Simulation summary

formula & symmetry & functional & result \\
\hline
CsY2H7 & No. 65 & AK13 & average electronic part of the relative permittivity 2.855; directionally averaged long-wavelength refractive index 1.690 \\
Pt3CuSi6 & No. 166 & vdW-DF-C09 & near-Fermi-level density of states (DOS, window half-width ≈ 0.2 eV) 0.210 states/eV per atom \\